Formula, Space group, Functional, ΔHf [eV per atom]
Ga₅AlP₆, No. 156, PET-OMAD-S+D3(BJ) (machine-learned potential), -0.40